DFT results

Q: What does r2SCAN+rVV10 give for C₁₈H₁₂CuN₆S₄ (space group P1̄, No. 2)?
A: The effective mass m_n* for electrons 6° away from the c axis is 11 mₑ and the electron effective mass m_e* at 11° from a is 20 mₑ.